Calculations on a surface O atom (bonded to H and Si, and to Y of the adsorbate; donating an H bond to O; level with the adsorbate-free surface's top heavy atom) beside the adsorbed product of the step O-Y(MeCp)2* + O3 → O-Y(MeCp)(MeCpO3)* (earlier: Y(MeCp)3 binds at O-H and loses MeCp as MeCpH) on α-cristobalite SiO2(101) with 4.9 single silanols per nm² (coverage 0.61 per nm²) with r2SCAN ΔSCF on r2SCAN+rVV10 geometries (remark: its lab check passed, but had no case like this; the product may have lower forms) yield an O 1s binding energy (referenced to the vacuum level of the adsorbate-free surface, calibrated to one measured line) of 539.09 eV, an O 1s core-level shift with respect to the substrate line of 1.12 eV, an O 1s BE shift from the substrate line (initial-state part only) of 1.05 eV and a final-state (screening) contribution to the O 1s binding energy shift from the substrate line of 0.07 eV.
With HSE06 ΔSCF on r2SCAN+rVV10 geometries, we obtain for a surface O atom (bonded to 2 Hf, and to Zr of the adsorbate; 0.1 Å below the adsorbate-free surface's top heavy atom) beside reacted Zr(NMe2)4 (turned into C8H26N4Zr (with H2 from the slab, on O)) on hydroxylated monoclinic HfO2(001), with 7.6 bridging OH per nm² (coverage 0.95 per nm²) (remark: its lab check passed, but had no case like this; other products may be lower) an O 1s binding energy (referenced to the vacuum level of the adsorbate-free surface, calibrated to one measured line) of 535.40 eV and an O 1s core-level shift with respect to the substrate line of 0.09 eV.
Calculations on a surface O atom (bonded to Zr, and to Al of the adsorbate; accepting an H bond from O; 0.3 Å above the adsorbate-free surface's top heavy atom) beside the adsorbed product of the step O-H* + AlMe2Cl → O-AlMeCl* + CH4 on hydroxylated monoclinic ZrO2(-111), with 4.5 bridging OH per nm² (coverage 0.75 per nm²) with PBEsol ΔSCF on r2SCAN+rVV10 geometries (remark: its lab check passed, but had no case like this; the product may have lower forms) yield an O 1s binding energy (referenced to the vacuum level of the adsorbate-free surface, calibrated to one measured line) of 534.24 eV and an O 1s core-level shift with respect to the substrate line of -0.59 eV.